TM gives copper cadmium tin selenide (Cu$_2$CdSnSe$_4$) in Pmm2, orthorhombic ([001]–[010] shear strain: +1.5%) a DOS within ~0.2 eV of E$_F$ of 0.076 states/eV per atom.
r2SCAN predicts that PtGeNiSi$_3$ in Pm, monoclinic (fixed PtPdNiSi$_3$ cell) has a DOS within ~0.4 eV of E$_F$ of 0.289 states/eV per atom.
PET-MAD-S 1.6 (machine-learned potential) predicts that La4Tl3 in R-3 has a volume per atom of 31.4 A^3/atom.
HSE06@PBE gives ZnGaAlS$_4$ in I$\bar{4}$, tetragonal a computed bandgap of 4.00 eV.
PBEsol predicts that Ga$_4$N$_3$P in R3m, rhombohedral (at 4 GPa) has a DOS within ~0.2 eV of E$_F$ of 0.078 states/eV per atom.
r2SCAN gives LaInS$_2$ in R$\bar{3}$m, rhombohedral (at 0.5 GPa) a volume per atom of 28.7 A^3/atom.
r2SCAN gives 1T-palladium diselenide (C2/m starting geometry) (remark: doubtful: it includes the strain energy of another functional's geometry) an E − E(Pnnm) of -31.83 meV per atom.
r2SCAN predicts that strontium orthovanadate (Sr$_3$V$_2$O$_8$) in C2/m, monoclinic has a ΔH$_f$ of -3.16 eV/atom.
HSE06 gives Ba$_2$TiSnS$_6$ in P4mm, tetragonal (biaxially strained by -0.8% in the (001) plane) a computed E$_g$^dir of 0.719 eV.
WC gives SrFeAlSe$_4$ in P4/nbm, tetragonal a net spin moment of 0.65 Bohr magnetons per atom.
LDA predicts that KSeO$_4$ in P$\bar{1}$, triclinic (remark: doubtful: it includes the strain energy of another functional's geometry) has a ΔH$_f$ of -1.19 eV/atom.
r2SCAN gives In$_2$GaBNP$_3$ in P1, triclinic (biaxially strained by +1% in the (010) plane) a computed bandgap of 0.43 eV.